Cl5 In1 Sn2 [#14] by r2SCAN+rVV10 -> net magnetic moment 0.0 μB per atom
Ca1 Cd1 Pd1 [#62] by DFT (r2SCAN) -> width of the hyperbolic range of photon energy 0.00 eV, chroma C* 11, lightness L* 84, redness a* -1, yellowness b* 11, least plasma energy over polarisations 4.53 eV